Computed values

With r2SCAN meta-GGA, we obtain for TiIrGe (Pnma) (no spin) a formation enthalpy of -0.78 eV/atom. With r²SCAN+rVV10, we obtain for tetragonal AcAuUO6 (I-4, tetragonal) a formation enthalpy of -2.49 eV/atom. With r2SCAN meta-GGA, we obtain for Mg6RhO8 (Fm-3m) (remark: the magnetic order is undecided) a net spin moment of 0.00 μB/atom. Calculations on tetragonal SrVH2O (I4/mcm, tetragonal) with r2SCAN meta-GGA yield a mean atomic volume of 11.3 Å3/atom.